Computed values

## In2O3 in the amorphous state, O atom (bonded to 4 In; 3.46 Å from the defect) at interstitial H (charge -1; as a hydroxyl; nearest metals In at 2.6 Å, In at 2.7 Å, In at 2.8 Å, In at 3.5 Å and In at 3.6 Å)
r²SCAN results
remark: not checked against measurements; a learned potential made the glass; the structure isn't a minimum in HSE06; it may ionize in a larger cell; metals trap two of the electrons, and in HSE06 such forms are almost never as stable as charge +1; includes a lasting rearrangement of the glass; without the cell's charged background, about 0.2 eV higher per unit of positive charge; with the core hole its sign may differ
O 1s binding energy shift in the initial-state approximation, relative to the O mean in the pristine film: 0.33 eV
defect-induced initial-state shift in the O 1s binding energy of the same atom: 0.22 eV

## otherwise bare InN(10-10), reaction OH* + H* → O* + H2(g) (elimination from an adsorbed fragment; the group's H leaves with the other site's H) at two bonded surface atoms (In-OH and N-H), periodic surface cell, 1.61 nm²
r2SCAN+rVV10 results
remark: not checked against measurements; a spin crossing wasn't calculated; the surface rearranged as it relaxed
energy barrier measured from the start of the path: 4.92 eV

## shorted MIM capacitor with a wurtzite AlN(0001) dielectric and Al(111) electrodes, 8 cation planes thick, fcc Al strained to fit the film, abrupt single-domain model, polarized from bottom to top, with one N vacancy in the layer of cation plane 4 from the bottom, one per 58 Å², neutral cell, planes counted from the interface that the polarization points away from
r2SCAN+rVV10 results
remark: not checked against measurements; an electrode reconstructed
out-of-plane polar offset Δz(cation–anion) at cation plane 7: 0.62 angstrom
out-of-plane polar offset Δz(cation–anion) at cation plane 8: 0.65 angstrom

## lanthanum-doped ZrO2, antipolar orthorhombic phase (Pbca), 6.25% of cation sites doped, 1.56% of oxygen sites vacant as compensation, lattice-matched to the polar phase's (001) plane under -1% biaxial strain, own minimum-energy orientation, cation disorder from a single Zr30La2O63 SQS
r2SCAN+rVV10 results
cell volume per cation: 34.03 Å^3
mean of the two in-plane normal stresses (positive in tension): -2.9 GPa

## β-Si3N4(0001) with surface densities of 6.0 nm⁻² for NH2 and 6.0 nm⁻² for NH, band of the symmetric N-C stretch of CH3 bonded to N (2 modes per cell) at the reacting site before the step N-Hf(NH2)(NMe2)2* + NH3 → N-Hf(NH2)2(NMe2)* + HNMe2 (earlier: Hf(NMe2)4 binds at N-H and loses NMe2 as HNMe2, then NH3 replaces the grafted group's NMe2 with NH2, releasing HNMe2), supercell cross-section 1.5 nm²
rev-vdW-DF2 results
mean length of the bonds involved in the stretch: 1.451 angstrom

## amorphous indium gallium zinc oxide with an atomic ratio of In:Ga:Zn = 1:3:2, Ga atom (bonded to 4 O; 3.30 Å from the defect) at an O vacancy with one H 3.8 Å away (charge -1; as H on metal; the missing O was bonded to 3 Ga; the metals nearest to the vacant site are Ga at 1.4 Å, In at 2.1 Å, Zn at 2.4 Å, Ga at 3.3 Å and Ga at 3.4 Å)
r²SCAN results
remark: such values missed their lab check; a learned potential made the glass; metals trap two of the electrons, and in HSE06 such forms are almost never as stable as charge +1
gallium-71 quadrupolar coupling C_Q: -13.6 MHz
quadrupolar asymmetry parameter ηQ: 0.20

## a single Ag adatom on bare InAs(110)
r2SCAN+rVV10 results
remark: this method missed its lab check on barriers
lowest hopping diffusion barrier: 0.228 eV

## ruthenium-doped 2H-MoSe2 (P63/mmc) at a doping level of 6.7×10²⁰ atoms/cm³ (4.17% Mo-site substitution), bulk vdW solid, neutral dopant array, undoped-host lattice parameters from r2SCAN+rVV10, site point group mm2, SOC off
LAK on r2SCAN+rVV10 geometries results
remark: not checked against measurements; another form is close in energy, and other methods may prefer it
calculated second-lowest gap impurity band, mean position relative to the valence band maximum: 1.06 eV
calculated second-lowest in-gap impurity band bottom above the VBM: 0.93 eV
calculated top of the second-lowest impurity band in the band gap, measured from the valence band maximum: 1.13 eV
fractional occupancy of the second-lowest impurity band within the band gap: 0.0 %
fraction of the second-lowest impurity band in the gap localized on Ru: 24 %
share of the second-lowest impurity band in the gap residing on Ru's neighboring atoms: 12 %

## amorphous Si44O66 cell representing SiOₓ at x = 1.5, one Ar atom, lowest-energy site in one cell, centered 3.08 Å from the nearest atom of the pristine glass, shortest contact Ar–O 3.14 Å
PBE0-D3(BJ) on r2SCAN+rVV10 geometries results
remark: not checked against measurements; the glass is a bond-switching model
incorporation energy relative to the isolated gas species (negative if bound): -0.19 eV

## Ga-Zn-O in the amorphous phase (Ga:Zn at. ratio 1:5), Zn atom (neighbours O at 1.80, 1.84 and 2.06 Å; nearest metal Ga at 2.75 Å; 2.06 Å from the defect) at an O vacancy (charge +2; the missing O was bonded to 1 Ga and 3 Zn; nearest metals Ga at 2.0 Å, Zn at 2.1 Å, Zn at 2.6 Å, Zn at 2.7 Å and Ga at 3.2 Å)
r²SCAN results
remark: such values missed their lab check; a learned potential made the glass; the sign means little, as η is near 1
⁶⁷Zn NQCC (C_Q): 51.4 MHz
quadrupolar asymmetry parameter ηQ: 0.94

## platinum dialuminide (Fm-3m, No. 225), Cl_i migration, stable configuration: substitutional Cl on the Pt sublattice plus the ejected Pt atom
RPBE on rescaled r2SCAN geometries results
remark: not checked against measurements; the lowest interstitial has a host atom off its site, which may take a high barrier to reach; in the undisturbed crystal it would dissolve less, bind to vacancies much more strongly and perhaps move faster; an unconverged hop may be higher; reaching this path from the most stable site may cost more
migration barrier for 3D diffusion without ZPE correction: 1.96 eV
Em for 3D diffusion (incl. r2SCAN ZPE): 1.96 eV

## hydroxylated α-cristobalite SiO2(101) (4.9 OH/nm², single silanols), etch step (*O)Si(CH3)3 + HF(g) + H2O(g) → *OH + H2O(g) + SiF(CH3)3(g) (HF breaking the last Si-O back bond, with H2O as the proton's relay), supercell cross-section 1.63 nm²
transition-state theory on r2SCAN+rVV10 results
remark: this method missed its lab check on barriers
log₁₀ of the surface reaction rate constant k (s⁻¹) from the adsorbed state at 25 °C: -12.7
log₁₀ of the surface reaction rate constant k (s⁻¹) from the adsorbed state at 250 °C: -2.2
log₁₀ of the surface reaction rate constant k (s⁻¹) from the adsorbed state at 600 °C: 3.4

## ZnSnO3 in the amorphous state, one Ne atom, at the migration bottleneck of one glass model, centred 1.04 Å from the nearest atom before gas insertion, tightest contact 2.11 Å from guest Ne to host Zn
PBE0-D3(BJ) on r2SCAN+rVV10 geometries results
remark: not checked against measurements; a learned potential made the glass; bonds of the glass change; the gas only turns or shifts at the saddle
activation energy for permeation, from the gas phase to the top of the easiest path through the glass: 2.16 eV
diffusion barrier (highest point on the lowest-barrier path through the glass, relative to the lowest-energy site): 1.50 eV

## hydroxylated monoclinic HfO2(001), with 7.6 bridging OH per nm², then modified (added HF: 5.7 per nm²), recoil ejection of HfF from the surface, kick along the outward normal to the group HfF as a whole, which has 5 Hf-O and 1 Hf-F bonds to the surface and whose Hf lies 1.93 Å below the highest atom, 1.06 nm² cell at 0 K
RPBE on r2SCAN geometries results
remark: not checked against measurements
unrelaxed removal energy of neutral HfF (all atoms fixed): 18.09 eV

## Rh(100) + 7.0 Cl/nm² (adsorbed on the bare surface), removal of one surface atom as Rh(g), 1.15 nm^2 surface supercell
rev-vdW-DF2//r2SCAN+rVV10 results
remark: not checked against measurements; an upper bound; its electronic state is in doubt; r2SCAN+rVV10's magnetism here may be an artefact
removal energy of the most easily removed site found, with surface species providing any ligands: 6.06 eV

## titanium disilicide (Fddd, No. 70), Cd_i migration, c > b > a
r²SCAN results
μ(Cd) at the transition state: 0 μB
relaxation volume ΔV_rel at the transition state: 30.7 Å^3
nearest cadmium-silicon distance at the transition state: 2.35 angstrom
nearest cadmium-titanium distance at the transition state: 2.61 angstrom